Computed values

WC gives AgRu (P4/mmm) an electronic DOS in a window of about ±0.2 eV centered on the Fermi energy of 1.396 states/eV per atom and a mean Fermi speed of 3.672 10⁵ m/s.

HSE03 gives Ag₂Li (Fd3̄m) an electronic DOS in a window of about ±0.2 eV centered on the Fermi energy of 0.287 states/eV per atom.

DFT-LDA predicts that BaLaS₅Ti₂ (P4/mmm) has an electronic DOS in a window of about ±0.2 eV centered on the Fermi energy of 0.451 states/eV per atom.

optB88-vdW gives Hg₃PbTe₄ (Amm2) an electronic DOS in a window of about ±0.2 eV centered on the Fermi energy of 0.263 states/eV per atom.

rev-vdW-DF2 predicts that 2H-WSSe (P63mc) has an electronic DOS in a window of about ±0.2 eV centered on the Fermi energy of 0.413 states/eV per atom, a polycrystalline shear modulus in the Voigt-Reuss-Hill approximation of 37.37 GPa, a modulus of elasticity (Hill average) of 89.70 GPa, an elastic constant C11 of 164.8 GPa, an elastic constant C12 of -1.56 GPa and an elastic constant C13 of 26.55 GPa.

DFT (r2SCAN) predicts that La3Li2Sn2 (Immm) (+2.4% biaxial strain in the (001) plane, other dimensions held) has an electronic DOS in a window of about ±0.2 eV centered on the Fermi energy of 0.887 states/eV per atom, a strain energy of 9.840 meV/atom and a mean in-plane stress σ∥ (positive = tensile) of 2.292 GPa.

hybrid DFT (HSE06) predicts that Mo2IrAg2Pt3 (Pmm2) (-3% uniaxial strain along [001], other dimensions held) has an electronic DOS in a window of about ±0.2 eV centered on the Fermi energy of 0.653 states/eV per atom, a strain energy of 16.96 meV/atom and a uniaxial stress σ (positive in tension) of -12.34 GPa.

BLYP gives CaIrNi (Imma) an electronic DOS in a window of about ±0.2 eV centered on the Fermi energy of 0.780 states/eV per atom.

r²SCAN+SOC gives Al₂U (Fd3̄m) (uniaxial [001] strain of +0.8%) an electronic DOS in a window of about ±0.2 eV centered on the Fermi energy of 1.325 states/eV per atom, a largest local magnetic moment (spin contribution) of 2.300 Bohr magnetons and a max. abs. orbital moment on a single atom of 1.769 Bohr magnetons.

revTPSS predicts that ordered Ga₀.₂In₀.₈As₀.₂Sb₀.₈ (R3m) has an electronic DOS in a window of about ±0.2 eV centered on the Fermi energy of 0.070 states/eV per atom.

LAK predicts that Sc2S (P63mc) (at 3 GPa) has an electronic DOS in a window of about ±0.2 eV centered on the Fermi energy of 0.859 states/eV per atom.

LDA (VWN) gives 1T-TiTe2 (P-3m1) an electronic DOS in a window of about ±0.2 eV centered on the Fermi energy of 0.515 states/eV per atom and a mean Fermi speed of 3.978 10⁵ m/s.

SOGGA gives Ge₃Hf₂Ti₂ (C2/m) an electronic DOS in a window of about ±0.2 eV centered on the Fermi energy of 0.528 states/eV per atom.

BEEF-vdW predicts that CrHf₂Si₆ (C222) has an electronic DOS in a window of about ±0.2 eV centered on the Fermi energy of 0.326 states/eV per atom.

WC predicts that BaMoSe₃ (Pm3̄m) has an electronic DOS in a window of about ±0.2 eV centered on the Fermi energy of 0.691 states/eV per atom.

WC gives L12 Rh₃V ((111) biaxial strain, ε = +1.6%) an electronic DOS in a window of about ±0.2 eV centered on the Fermi energy of 0.630 states/eV per atom and a mean Fermi speed of 4.657 10⁵ m/s.